Computed values

monoclinic Pt₈CuAg₁₅ intermetallic (space group No. 8); r2SCAN+rVV10; magnetization M 0.00 μB/atom